crystal  symmetry  system  experiment  method  result
cubic perovskite strontium titanium trioxide  -  biaxially strained by +4.5% in the (001) plane, cell otherwise fixed  -  PBEsol  average nearest-neighbor distance 2.157 Å; shortest center-to-vertex distance in the Sr coordination polyhedron 2.817 Å; longest Sr–neighbour distance in the first coordination sphere 2.879 Å
ordered HgS$_{0.75}$Se$_{0.25}$  P3m1, No. 156  -  -  PBEsol  Voigt–Reuss–Hill shear modulus 15.09 GPa; E$_{Hill}$ 41.60 GPa; second-order elastic constant C$_{11}$ 78.61 GPa; second-order elastic constant C$_{12}$ 50.33 GPa; second-order elastic constant C$_{13}$ 41.68 GPa; second-order elastic constant C$_{33}$ 90.50 GPa
zinc-blende Si$_{0.5}$Ge$_{0.5}$  -  -  -  HSE03  theoretical E$_{g}$ (direct) 2.394 eV
Mn2AlNbS6  R3  -  -  PBE  theoretical bandgap energy 0.00 eV
ordered PbS$_{0.5}$Se$_{0.5}$  P4/mmm, No. 123  -  -  optB88-vdW  formation energy -0.68 eV per atom
RbHf2PCl6  P4/mmm  -  -  PBE  density of states N(E) averaged over approximately E$_{F}$ ± 0.2 eV 1.115 states/eV per atom
ordered Mg$_{0.4}$Zn$_{0.6}$O  Imm2, No. 44  biaxially strained by +1% in the (001) plane, cell otherwise fixed  Mg0.4Zn0.6O (alloy, wurtzite, P63mc): optical gap 4.35 eV (film, 298 K, direct-gap plot, excitonic edge, barrier layer, optical transmittance)  r2SCAN+D3(BJ)  theoretical bandgap energy 1.91 eV
B4 Fe2 Ni1 Pt1  Pm, No. 6  -2% isotropic strain within the (001) plane  -  PBEsol  density of states N(E) averaged over approximately E$_{F}$ ± 0.2 eV 0.392 states/eV per atom; spin polarization near the Fermi level -38.44 %; highest spin moment of any atom 0.738 μB; E$_{strained}$ − E$_{unstrained}$ 6.558 meV per atom; mean in-plane normal stress in the tension-positive convention -6.441 GPa
Re7 W1  Pmmm, No. 47  +3% uniaxial strain parallel to [100]  -  SevenNet-0 (machine-learned potential)  E$_{strained}$ − E$_{unstrained}$ 3.794 meV per atom; uniaxial stress (+ tensile, − compressive) 2.577 GPa
Ca2Sb  I4/mmm  on the lattice of La2Sb  -  PET-OMAD-S (machine-learned potential)  K$_{0}$ 28 GPa
Al5 In2  C2/m, No. 12  -  -  LDA  density of states N(E) averaged over approximately E$_{F}$ ± 0.2 eV 0.397 states/eV per atom
Ti2NbRu3  P4/mmm  -  -  PET-OMAD-S (machine-learned potential)  min. optical phonon freq. at Γ (imag. as negative) 103.6 cm^-1